Computed values

According to LAK on r2SCAN geometries, an O atom (bonded to 1 In, 1 Ga and 1 Zn at 1.83 to 2.14 Å) in amorphous InGaZnO4 (cooled at 3 K/ps) (defect-free, quenched sample 1) (remark: such values missed their lab check; a learned potential made the glass) has a C_Q(¹⁷O) of 5.22 MHz.
At the r2SCAN+rVV10 level, Cl adsorbed on clean Si(100)-p(2×2) with tilted dimers, 6.8 atoms/nm² (surface unit cell of 1.18 nm²) shows a mean QTAIM (Bader) atomic charge of added Cl bonded to 1 Si of -0.76 e and an average Cl–Si bond length of added Cl bonded to 1 Si of 2.058 angstrom.
According to ωB97M(2)//PBE0-D3(BJ), the gas-phase reaction Ge(NHtBu)4 → Ge(NHtBu)3 + NHtBu (remark: not checked against measurements) has a bond strength as the dissociation enthalpy at T = 298 K of 324.8 kJ mol⁻¹.
According to a collision-limit estimate on r2SCAN-D4//PBE0-D3(BJ), the gas-phase reaction GeCl3(NH2) → GeCl2(NH2) + Cl (remark: not checked against measurements) has an upper-bound log10 k(p→∞) at 200 °C, with k in s⁻¹ of -23.1, an upper-bound log10 k(p→∞) at 300 °C, with k in s⁻¹ of -16.1 and an upper-bound log10 k(p→∞) at 400 °C, with k in s⁻¹ of -11.2.
At the transition-state theory on RPBE//r2SCAN+rVV10 level, the reaction AsH3(g) → AsH2* + H* (dissociative adsorption) at the two atoms of one dimer (bare Si and bare Si) on clean silicon (001) 2×1 surface with one gallium atom in the nearest like top-layer site not bonded to the site (surface cell area 2.36 nm²) (remark: r2SCAN+rVV10 missed its lab check on barriers) shows a lg(r/s⁻¹) per free surface site, gas → TS, 1 Torr, 400 °C of 0.7, a lg(r/s⁻¹) per free surface site, gas → TS, 1 Torr, 600 °C of 1.1, a lg(r/s⁻¹) per free surface site, gas → TS, 1 Torr, 800 °C of 1.5, a lg(r/s⁻¹) per free surface site, gas → TS, 1 Torr, 1000 °C of 1.7, a log10 of the surface reaction rate constant in s⁻¹, starting from the adsorbed state, at 400 °C of 9.4 and a log10 of the surface reaction rate constant in s⁻¹, starting from the adsorbed state, at 600 °C of 10.1.
According to r²SCAN, layered hexagonal (held flat) Al0.75Sc0.25N with B on 2.08% of the cation sites (stress-free, one quasi-random Al35Sc12BN48 cell) (remark: not checked against measurements) has a relative energy with respect to the wurtzite phase of 127.2 meV per formula unit.
According to r2SCAN+rVV10 on rescaled rev-vdW-DF2 geometries, Ge substituting for one Cu atom at a depth of 2.1 Å in Cu(111) (remark: the same calculation in rev-vdW-DF2 missed its lab check on pure metals) has an E<sub>f</sub>(Ge_Cu) with respect to solid Ge and Cu of 0.08 eV and an E<sub>seg</sub> (vs. equivalent site 4.1 Å deep, negative when this site is preferred) of 0.09 eV.
At the r2SCAN-D4//ωB97X-D3(BJ) level, the gas-phase dissociative electron attachment e⁻ + HfCl3(OH) → HfCl2(OH)⁻ + Cl (remark: not checked against measurements) shows a 0 K thermochemical threshold energy of 4.40 eV.
According to LDA, Al<sub>0.83</sub>Sc<sub>0.17</sub>N (wurtzite), Lu content 16.7% of cation sites (cell and ions relaxed to zero stress, one Al<sub>32</sub>Sc<sub>8</sub>Lu<sub>8</sub>N<sub>48</sub> SQS cell, single ferroelectric domain) (remark: not checked against measurements) has a C<sub>11</sub> of 292 GPa, a C<sub>12</sub> of 152 GPa, a C<sub>13</sub> of 137 GPa, a C<sub>33</sub> of 207 GPa and a C<sub>44</sub> of 94 GPa.
At the LAK ΔSCF on r2SCAN geometries level, a Zn atom (neighbours O at 1.98, 1.99 and 2.01 Å; H at 1.61 Å; nearest metal In at 2.77 Å; 1.61 Å from the defect) at interstitial H (charge -1; as H on metal; nearest metals Zn at 1.6 Å, In at 1.8 Å, In at 3.0 Å, Ga at 3.2 Å and In at 3.2 Å) in amorphous In-Ga-Zn oxide (In:Ga:Zn = 4:1:1) (remark: not checked against measurements; a learned potential made the glass; usually not the lowest form at this charge; without the cell's charged background, about 0.2 eV higher per unit of positive charge) shows a Zn 2p core-level shift (CLS) from the mean Zn binding energy in the pristine film of -0.15 eV.
At the r2SCAN+rVV10 level, the reaction [C4H9O3P]H* + Ru(EtCp)2 → [C4H9O3P]Ru(EtCp)* + EtCpH (Ru(EtCp)2 = bis(ethylcyclopentadienyl)ruthenium) at a full inhibitor layer of butylphosphonic acid (bound by BuPO3H2 + OH* → PC4H10O3* + H2O; 3.4 per nm²) on amorphous TiO<sub>2</sub> with 4.1×10¹⁴ OH/cm² (1.46 nm² surface unit cell) (remark: one patch of a glass that a learned potential made) shows a TS bond length of the reacting H–C pair of 1.40 angstrom, a TS bond length of the reacting Ru–O pair of 2.13 angstrom, a TS bond length of the reacting O–H pair of 1.21 angstrom, a reacting Ru-C distance at the transition state, shortest of 5 of 2.30 angstrom and a reacting Ru-C distance at the transition state, longest of 5 of 3.47 angstrom.
At the RPBE//rev-vdW-DF2 level, conversion of the ring species cyclo[CH<sub>2</sub>CH<sub>2</sub>CH<sub>2</sub>CH<sub>2</sub>CH<sub>2</sub>CH<sub>2</sub>CHCH]* to cyclo[CH<sub>2</sub>CH<sub>2</sub>CH<sub>2</sub>CHCH<sub>2</sub>CH<sub>2</sub>CHCH]* with release of H* onto Ir(111) (remark: not checked against measurements) shows a ΔE of reaction with adsorbates at infinite separation of 0.80 eV.
According to transition-state theory on rev-vdW-DF2//r2SCAN+rVV10, the reaction [C4H9S]* + MoCl5 → Cl* + [C4H9S]MoCl4 at a full inhibitor layer of butanethiol (bound by BuSH + OH* → C4H9S* + H2O; 3.3 per nm²) on amorphous HfO<sub>2</sub> with 6.7×10¹⁴ OH/cm² (supercell area 1.19 nm², p<sub>gas</sub> = 10 Pa) (remark: not checked against measurements; an unconfirmed saddle; in the adsorbed product the ligand only bridges to the surface; one patch of a glass that a learned potential made; the separated products may be too high; with estimated vibrations) has a log10 of the site-normalized net reaction rate in s⁻¹ at 250 °C, with competing channels neglected of 4.1, a log10 of the site-normalized net reaction rate in s⁻¹ at 400 °C, with competing channels neglected of 4.0 and a log10 of the site-normalized net reaction rate in s⁻¹ at 550 °C, with competing channels neglected of 3.5.
According to LDA, an SnS-type monolayer of SnTe (at +4% biaxial strain, uniform polarization reversal at fixed lattice) (remark: not checked against measurements) has a polarization switching barrier of 3.87 meV per 4-atom cell.
According to r²SCAN, an O atom (neighbours Zn at 1.98 Å (which has 4 O), In at 2.08 Å (4 O), Ga at 2.20 Å (4 O), In at 2.39 Å (6 O); 1.7 Å from the defect) at an O vacancy holding one H (charge 0; as H on metal; the missing O was bonded to 2 In and 2 Ga; nearest metals In at 1.7 Å, Zn at 1.8 Å, Ga at 2.2 Å, Ga at 3.2 Å and Ga at 3.6 Å) in amorphous InGaZnO_x (In/Ga/Zn molar ratio 2/3/1) (remark: not checked against measurements; a learned potential made the glass; it may ionize in a larger cell; this form is never the stable one in HSE06) has a ¹⁷O isotropic hyperfine coupling constant of -50.7 MHz, a ¹⁷O hyperfine coupling A<sub>xx</sub> (smallest-magnitude principal value) of -32.9 MHz, a principal ¹⁷O hyperfine coupling constant of intermediate magnitude of -33.1 MHz and a ¹⁷O hyperfine coupling A<sub>zz</sub> (largest-magnitude principal value) of -86.2 MHz.
At the ωB97M-V//r2SCAN+rVV10 with a CCSD(T) cluster correction level, the etch step (*O)SiF3 + HF(g) + H2O(g) → *OH + H2O(g) + SiF4(g) (HF breaking the last Si-O back bond, with H2O as the proton's relay; once the site has reacted with 2 HF) on OH-covered amorphous SiO<sub>2</sub> (4.1 nm⁻²) (initial Si site coordination: 3 F at 1.57/1.57/1.57 Å + 1 O at 1.59 Å, A<sub>cell</sub> = 1.45 nm²) (remark: not checked against measurements; one patch of a glass that a learned potential made; one site of one small amorphous model; the surface is metastable, as it has a lower form) shows an E<sub>coads</sub> of both molecules before reaction (negative if bound) of -1.30 eV, a reaction energy ΔE = E(separated products) − E(separated reactants) of -0.03 eV, an energy change from the separated reactants to the products as adsorbed, desorption not included of -0.94 eV and a desorption energy of the two gaseous products together of 0.91 eV.